With r2SCAN+rVV10, we obtain for WB(001)/SiC$_2$N$_4$(100), lattice match 2 a d$_{min}$ (film–substrate) of 1.49 Å. Calculations on V$_2$AlC(0001)/orthorhombic BiVO$_4$(001) with r2SCAN+rVV10 yield a d$_{min}$ (film–substrate) of 1.97 Å and an interface dipole of -0.760 eV. Calculations on HoTe(100)/ThOSe(001) with r2SCAN+rVV10 yield a d$_{min}$ (film–substrate) of 2.84 Å and an interface dipole of -1.55 eV. With r2SCAN+rVV10, we obtain for PdHg(111)/Cu$_2$ZnGeTe$_4$(001) a d$_{min}$ (film–substrate) of 2.43 Å and an interface dipole of -0.606 eV. With r2SCAN+rVV10, we obtain for 1T'-MoTe$_2$(001)/Ge$_2$As$_2$Te$_5$(0001) a d$_{min}$ (film–substrate) of 3.79 Å and an interface dipole of 0.165 eV. Calculations on Pt$_3$Si(10-1)/BaB$_2$Se$_6$(001) with r2SCAN+rVV10 yield a d$_{min}$ (film–substrate) of 2.41 Å and an interface dipole of 0.305 eV. With r2SCAN+rVV10, we obtain for Cmcm Nb2B3(010) on P42/mnm MnF2(100) a d$_{min}$ (film–substrate) of 2.09 Å and an interface dipole of -1.04 eV. Calculations on NiSi(111)/SnSb$_2$Te$_4$(0001) with r2SCAN+rVV10 yield a d$_{min}$ (film–substrate) of 2.41 Å and an interface dipole of -0.00419 eV.